Calculated properties

Calculations on a Si atom (in C3H9O3Si; bonded to 3 O, and to O of the surface) of the adsorbed product of the step O-H* + SiPh(OMe)3 → O-Si(OMe)3* + C6H6 on α-cristobalite SiO2(101) with 4.9 single silanols per nm² (coverage 0.61 per nm²) with HSE06 ΔSCF on r²SCAN+rVV10 geometries (remark: its lab check passed, but had no case like this; the product may have lower forms) yield a Si 2p3/2 binding energy (referenced to the vacuum level of the adsorbate-free surface, calibrated to one measured line) of 108.52 eV and a Si 2p3/2 BE shift from the substrate signal of -0.17 eV.
Calculations on a substitutional Sr impurity in c-Si with DD-RSH-CAM (remark: not converged with the cell's size) yield a zero-phonon line for electron capture in charge state +1 of 0.62 eV, a relaxation energy for electron capture in charge state +1 of 0.06 eV, a peak photon energy emitted if electron capture by the +1 charge state is radiative of 0.57 eV and an emission bandwidth at 300 K for electron capture by a center of charge +1 of 0.13 eV.
With rev-vdW-DF2, we obtain for the Si_W defect 3.1 Å below the W(100) surface a height h of Si above the top atoms of the bare surface of -3.13 Å, an off-site displacement of Si of 0.06 Å, a shortest d(Si–W) of 2.68 Å, an atoms-in-molecules (AIM) charge of silicon of -0.24 e and a maximum host-atom displacement Δr_max of 0.10 Å.
Calculations on TiBr4 on clean TiN(100) (non-dissociative adsorption, θ = 0.86 nm⁻²) with vdW-DF2 yield a shortest bond length between an Ti atom of the adsorbate and an N atom of the surface of 1.99 Å.
With transition-state theory on ωB97M(2)//PBE0-D3(BJ), we obtain for the gas-phase reaction IrHCl2 → IrCl + HCl (remark: not checked against measurements; the saddle lies below the separated products; spin-orbit coupling is treated only roughly) a log10 of the HPL rate constant k∞ in s⁻¹ at 200 °C of -10.5, a log10 of the HPL rate constant k∞ in s⁻¹ at 300 °C of -5.9 and a log10 of the HPL rate constant k∞ in s⁻¹ at 400 °C of -2.6.
With r²SCAN+rVV10, we obtain for the reaction 1/2 Cl2(g) → Cl(surface) on Cl-adsorbed β-Si3N4(10-10) (4.5 atoms/nm² added to the pristine surface) (surface area of 1.32 nm² per cell) (remark: not checked against measurements; a rebuilt layer, which a real surface needn't reach) an integral reaction energy at this coverage, averaged from zero coverage of -2.63 eV and a ΔEr averaged over the coverage interval starting at 3.0 nm⁻² and ending at this coverage of -1.50 eV.
Calculations on a vacancy of Si in ZrSiO4 (I41/amd) (charge -3, spin 1/2, about Cs symmetry, nucleus: O with 1 Si at 1.62 Å and 2 Zr at 2.27 to 2.28 Å, 2.23 Å from the atom with the most spin) with DD-PBE0 on HSE06 geometries (remark: this charge is never the stable one) yield a ¹⁷O isotropic hyperfine coupling constant of -76.2 MHz, an A_dip(¹⁷O) (A∥ = A_iso + 2A_dip) of -13.0 MHz, an e²qQ/h for ¹⁷O of -3.79 MHz and an atomic spin population (Voronoi partitioning) of 0.078 electrons.
With r²SCAN ΔSCF on r²SCAN+rVV10 geometries, we obtain for a surface Ni atom (bonded to H and 5 Si, and to Ge of the adsorbate; 0.2 Å above the adsorbate-free surface's top heavy atom) beside intact adsorbed GeH4 on bare NiSi(010), in the setting Pnma, whose b is the shortest axis (coverage 0.89 per nm²) (remark: its lab check passed, but had no case like this; the thin slab distorts; the surface is metastable, as it has a lower form; partly dissociated, with a bond stretched by over 18%; at best metastable, as a reacted form is lower) a Ni 2p3/2 BE shift from the substrate signal of -0.48 eV, a Ni 2p3/2 initial-state shift vs. the substrate line of -0.26 eV and a final-state (screening) contribution to the Ni 2p3/2 binding energy shift from the substrate line of -0.22 eV.
With HSE06, we obtain for a F atom occupying an O lattice site complexed with a F atom occupying an O lattice site in ferroelectric orthorhombic HfO2 (lowest-energy structure taken separately for each charge) (remark: the pair may not be bound; not checked against measurements) an ε(+2/0) − E_VBM at ΔV/V = -1.5% (hydrostatic) of 5.218 eV, an ε(+2/0) − E_VBM at ΔV/V = +1.5% (hydrostatic) of 5.206 eV, a defect level E(+2/0) − Ev, (001) biaxial strain of -2% of 5.120 eV, a thermodynamic transition level ε(+2/0) relative to the valence band maximum, uniaxial stress along [100] giving -1% strain of 5.183 eV and a thermodynamic transition level ε(+2/0) relative to the valence band maximum, uniaxial stress along [100] giving +1% strain of 5.233 eV.
With PBEsol on rescaled r²SCAN geometries, we obtain for an unsupported Ø 1.27 nm nanowire with [111] axial orientation, made of Al (Fm-3m) (55 atoms per unit cell) (remark: not checked against measurements) an E − E_bulk per atom at 0 K of 0.376 eV atom⁻¹ and a surface excess energy based on nominal area at 0 K of 1.19 J m-2.
Calculations on TaSn2 (Fddd) (r²SCAN geometry, a < b < c setting) with HSE06 yield a ballistic conductance per unit area across the (001) plane of 0.330 ×10¹⁵ S/m², a ballistic conductance per unit area across the (100) plane of 0.396 ×10¹⁵ S/m², a ballistic conductance per unit area across the (010) plane of 0.438 ×10¹⁵ S/m², a ballistic conductance per unit area across the (110) plane of 0.413 ×10¹⁵ S/m², a ballistic conductance per unit area across the (101) plane of 0.390 ×10¹⁵ S/m² and a ballistic conductance per unit area across the (011) plane of 0.433 ×10¹⁵ S/m².
Calculations on gaseous SeH (name: selenium monohydride) with ωB97M-V//ωB97X-D3(BJ) (remark: not checked against measurements) yield a vertical ionization potential of 9.78 eV, an adiabatic ionization energy of 9.77 eV, an EA (vertical) of 2.07 eV and a vertical detachment energy of the anion of 2.07 eV.